Computed values

Formula, Space group, Theory, Remark, Mixing enthalpy with respect to Amm2 La2GaAl5 and Amm2 La2GaSi5 [meV atom⁻¹]
La2GaAl2Si3, Pm, optB88-vdW, doubtful: it includes the strain energy of another functional's geometry, -25.24